Computed values

According to r2SCAN, hexagonal Sc3CoGa3Ge2 (P-62m, #189) has a shortest Co–Ga bond length of 2.51 Å, a shortest Ga–Ge bond length of 2.60 Å and a shortest Sc–Co bond length of 2.64 Å. According to r2SCAN, rhombohedral AcBiCd2O6 (R3, #146) has a shortest Bi–O bond length of 2.12 Å, a shortest Cd–O bond length of 2.21 Å and a shortest Ac–O bond length of 2.42 Å. At the r2SCAN level, tetragonal Ba2CaPt4Ga3 (P-4m2, #115) shows a shortest Pt–Ga bond length of 2.55 Å, a shortest Ca–Pt bond length of 2.81 Å and a shortest Ba–Pt bond length of 3.41 Å. According to r2SCAN, orthorhombic Mn2NiGe2 (Pmc21, #26) has a shortest Mn–Ge bond length of 2.43 Å and a shortest Ni–Ge bond length of 2.51 Å. At the r2SCAN+rVV10 level, CdAlI4 (P-1) shows a shortest Al–I bond length of 2.49 Å and a first-neighbor distance r(Cd–Cd) of 2.67 Å. According to r2SCAN+U, NaVO(PO4) (Pnma) has a shortest P–O bond length of 1.53 Å, a shortest V–O bond length of 1.65 Å and a shortest Na–O bond length of 2.24 Å. At the r2SCAN+rVV10 level, Ta2NiSe6 (C2/m) shows a shortest Ni–Se bond length of 2.31 Å and a shortest Ta–Se bond length of 2.59 Å. According to r2SCAN+rVV10, C8H4BrNO3 (Pna21) has a shortest H–N bond length of 1.03 Å, a shortest C–H bond length of 1.08 Å, a shortest C–O bond length of 1.20 Å, a shortest C–N bond length of 1.34 Å, a first-neighbor distance r(C–C) of 1.38 Å and a shortest C–Br bond length of 1.90 Å. According to r2SCAN+U, monoclinic Mn3Sn3Te2O16 (Cm, #8) has a shortest Te–O bond length of 1.91 Å, a shortest Mn–O bond length of 1.93 Å and a shortest Sn–O bond length of 1.98 Å. According to r2SCAN, monoclinic BiRe2O6 (C2/c, #15) has a shortest Re–O bond length of 1.93 Å and a shortest Bi–O bond length of 2.14 Å. According to r2SCAN, orthorhombic Ag7Al3 (Pmm2, #25) has a shortest Ag–Al bond length of 2.70 Å and a first-neighbor distance r(Ag–Ag) of 2.84 Å. According to r2SCAN, orthorhombic YHfFe10 (Pmmm, #47) has a first-neighbor distance r(Fe–Fe) of 2.43 Å, a shortest Hf–Fe bond length of 2.80 Å and a shortest Y–Fe bond length of 2.92 Å.